[r2SCAN ΔSCF on r2SCAN+rVV10 geometries] H-terminated Si0.5Ge0.5(100)-(2×1) (one H per dimer atom), C atom (in C4H9O; bonded to 3 H and C) of reacted butanal (turned into C4H9O (with H from the slab, on Si)), coverage 0.82 per nm² (remark: one random arrangement of the alloy; other products may be lower): core-level C 1s binding energy (from the vacuum level of the adsorbate-free surface, calibrated to one measured line) = 289.42 eV
[PBEsol ΔSCF on r2SCAN+rVV10 geometries] (101) surface of α-cristobalite SiO2 with a single-silanol density of 4.9 nm⁻², C atom (in C3H7Cl2HfO; bonded to 3 H and C; one of 2 alike) of the adsorbed product of the step O-HfCl3* + iPrOH → O-HfCl2(OiPr)* + HCl (earlier: HfCl4 binds at O-H and loses Cl as HCl), coverage 0.61 per nm² (remark: its lab check passed, but had no case like this; the product may have lower forms): core-level C 1s binding energy (from the vacuum level of the adsorbate-free surface, calibrated to one measured line) = 289.99 eV